Calculated properties

According to r²SCAN shifted to the HSE06 gap, SrAu2F8 [I-4] has a RI (long-wavelength limit) of 1.65, an ion-clamped dielectric constant of 2.74, an index of refraction at 589 nm of 1.68, a static electronic birefringence of 0.137, an optical birefringence at 589 nm of 0.148 and an Abbe value of 42.
According to r²SCAN+rVV10, rhombohedral Rb₂KAu₃As₂ (rubidium potassium gold arsenide) [R-3m] has an in-plane (ab) electron effective mass of 0.25 m0 and an effective electron mass in the c direction of 2.0 m0.
At the r2SCAN meta-GGA level, orthorhombic K₂MgCl₃F [Immm] shows an electron band mass of 0.44 m0.
At the r2SCAN meta-GGA level, CaTaVIr2 [I-4m2] shows a rigidity modulus of 53.6 GPa, a modulus of elasticity in tension of 145 GPa, a Poisson ratio (ν) of 0.35, a D_calc of 11.2 g/cm3, a modulus of hydrostatic compression of 160 GPa and a universal anisotropic index of 0.05.
According to r2SCAN meta-GGA, tetragonal intermetallic Mg₂TaPt₉ [P4/mmm] has a stiffness matrix element C11 of 329 GPa, a stiffness matrix element C12 of 175 GPa, a stiffness matrix element C13 of 176 GPa, a stiffness matrix element C33 of 319 GPa, a stiffness matrix element C44 of 120 GPa and a stiffness matrix element C66 of 123 GPa.
At the r2SCAN meta-GGA level, rhombohedral intermetallic Ca₂Rh₃Ga [R-3m] shows an average QTAIM charge of Ca of 1.32 e, an average QTAIM charge of Rh of -0.91 e and an average QTAIM charge of Ga of 0.10 e.
According to r2SCAN meta-GGA, monoclinic Ag₄CdGe₂S₇ [Cc] has a stiffness matrix element C44 of 13.4 GPa, a stiffness matrix element C55 of 19.8 GPa, a stiffness matrix element C66 of 13.0 GPa, a stiffness matrix element C15 of 4.7 GPa, a stiffness matrix element C25 of -2.5 GPa and a stiffness matrix element C35 of 5.2 GPa.
According to r²SCAN+U, tetragonal Ag₅CuF₈ (silver copper fluoride) [I-4] has a magnetic moment at the Cu site of 0.77 μB.
According to GW (G0W0 from r²SCAN), CuAu-ordered GaSb₀.₅As₀.₅ [P-4m2] has a calculated Eg of 0.7 eV. Measurements on GaSb0.5As0.5 (alloy, F-43m) find a band gap of 0.81 eV.
At the r2SCAN meta-GGA level, triclinic Sr₃P₄O₁₃ [P-1] shows a stiffness matrix element C11 of 126 GPa, a stiffness matrix element C12 of 39.1 GPa, a stiffness matrix element C13 of 44.4 GPa, a stiffness matrix element C22 of 93.8 GPa, a stiffness matrix element C23 of 42.1 GPa and a stiffness matrix element C33 of 103 GPa.
At the r2SCAN meta-GGA level, orthorhombic La₂PtGe₃ (lanthanum platinum germanide) [Pmm2] (remark: metallic, and in good metals electrons carry most of the heat) shows a Pugh ratio (K/G) of 1.99, a speed of longitudinal sound waves of 4.25 km/s, a transverse speed of sound of 2.33 km/s, a mean sound speed of 2.60 km/s, a Debye temperature (ΘD) of 271 K and a minimum phonon thermal conductivity of 0.61 W m⁻¹ K⁻¹.
At the r²SCAN with spin–orbit coupling level, monoclinic Al₁₀Si₂O₁₉ [Pm] shows a spin-orbit-induced spin splitting in the valence band of 0.00 meV and a SOC-induced conduction-band spin splitting of 0.00 meV.
At the HSE06 hybrid DFT level, cubic Hg₃(PO₄)Cl [P2₁3] shows a calculated Eg of 3.6 eV.
According to r2SCAN meta-GGA, Zr3NiRh2Al3 [P-62m] (remark: metallic, and in good metals electrons carry most of the heat) has a Pugh ratio (K/G) of 2.51, a speed of longitudinal sound waves of 5.91 km/s, a transverse speed of sound of 3.01 km/s, a mean sound speed of 3.37 km/s, a Debye temperature (ΘD) of 393 K and a minimum phonon thermal conductivity of 1.0 W m⁻¹ K⁻¹.
According to r2SCAN meta-GGA, monoclinic La(OH)₂F [P2₁/m] has an electron effective mass along [010] of 0.67 m0, a conduction-band effective mass at 5° from the normal to the (001) plane of 0.73 m0 and a conduction-band effective mass at 5° from the a axis of 0.86 m0.
At the r2SCAN meta-GGA level, monoclinic LaAc₂NpO₈ (lanthanum actinium neptunium oxide) [P2/m] shows an average Bader volume of La of 18.9 Å^3, an average Bader volume of Ac of 21.1 Å^3, an average Bader volume of Np of 13.4 Å^3 and an average Bader volume of O of 14.0 Å^3.